Simulation summary

sodium bismuth fluoride (NaBiF₄) (R3̄m), (112̄0) surface, film 8.2 angstroms in thickness; DFT-PBEsol; calculated energy gap: 4.26 eV
WZ aluminum arsenide, substitutional Sn impurity at the Al site, 1 in every 24 substituted; DFT-r2SCAN (remark: doubtful: it includes the strain energy of another functional's geometry); substitutional energy: 2.13 eV
Ru₂Si₂Y (I4/mmm), neutral Ru vacancy, 25-atom host supercell; DFT-PBEsol; DOS within ~0.4 eV of E_F: 0.557 states/eV per atom
bixbyite In2O3 (Ia-3), Zn substituting for In (site 2 of 2), 1 in 16; DFT-PBE; net magnetic moment of the simulation cell (spin only): 0.999 Bohr magnetons; maximum local spin moment: 0.083 Bohr magnetons
211 MAX phase AlCTi₂; DFT-PBEsol; calculated energy gap: 0.00 eV; vs experiment: band gap = 0 eV (MAX phase, a metal, no gap)
ordered Mg₀.₇₅Zn₀.₂₅O (Cmmm), neutral Mg vacancy (site 1 of 2), 32-atom host supercell; r²SCAN+D3(BJ); net magnetic moment of the simulation cell (spin only): 2 Bohr magnetons; maximum local spin moment: 0.230 Bohr magnetons
marcasite-type iron diselenide (Pnnm), neutral Se self-interstitial, 24-atom host supercell; DFT-r2SCAN; maximum local spin moment: 1.702 Bohr magnetons
Pt₃Sc, (111)-cut slab, t ≈ 9 Å, outermost Sc atoms replaced with La; DFT-PBE; calculated energy gap: 0.00 eV
AlAsB₂Sb₂(112̄0) surface (P3m1), film 5.7 angstroms in thickness; DFT-PBE; E_vac − E_F: 5.00 eV
gold(I) bromide (AuBr), substitutional I impurity at the Br site in a sheet, 1 in every 18 substituted; DFT-PBEsol; unit cell dimension a: 5.759 angstrom; b: 5.903 angstrom; height difference Δz between the highest and lowest atoms: 4.233 angstrom; mean dopant–neighbour distance over the 2 closest atoms: 2.603 angstrom; areal strain based on area per atom: 0.650 %
NbNiSi (F4̄3m), substitutional Mn impurity at the Nb site, 1 in every 8 substituted; DFT-PBEsol; unit cell dimension a: 5.599 angstrom; mean dopant–neighbour distance over the 4 closest atoms: 2.440 angstrom; relative change in volume per atom: -0.827 %
germanium diselenide (GeSe₂) (Fdd2), (010) surface, film 22.1 angstroms in thickness; PW91; electron affinity χ: 4.73 eV